Simulation summary

diffusion of the Co self-interstitial along the coincidence interface of CoAl(110) with Si-terminated 3C-SiC(111), matched at 8:11 surface cells, rotated by 12.4°, SiC strained by 3.1% and -3.3% / DFT-r2SCAN (remark: this method missed its lab check; an idealized interface; the host has moments that may be an artifact; not relaxed in its magnetic state; the interface was relaxed in a higher electronic state) / segregation energy referenced to the identical defect in bulk CoAl (negative values favor segregation) -4.97 eV